First-principles data

compound & system & theory & remark & result \\
\hline
Al2Cl6 adsorbed on hydroxylated α-Al2O3(0001), with 15.3 bridging OH per nm² & coverage 0.73 per nm², intact & ωB97M-V//r2SCAN+rVV10 & not checked against measurements; partly dissociated, with a bond stretched by over 18% & adsorption energy, negative when adsorption is favourable -3.33 eV \\
SiH₂Cl₂ on Ni/Si-terminated NiSi(111) with preadsorbed acac (1.9 nm⁻²) & 1.54 nm² cell, acac: acetylacetonate & RPBE//rev-vdW-DF2 & the same calculation in rev-vdW-DF2 missed its lab check on clean surfaces & surface binding energy of the adsorbate, Eb (negative if bound) 0.55 eV \\